First-principles data

Formula; Space group; Method; Result
BaCu2S2; I4/mmm; PBE; "density ρ 5.64 g/cm3; ΔE vs. competing phases 19 meV per atom; cohesive energy E_c 3.95 eV/atom"
hexagonal ordered InGa0.5Al0.5O3; P-6m2, hexagonal; r2SCAN; atomic volume 11.2 Å³ per atom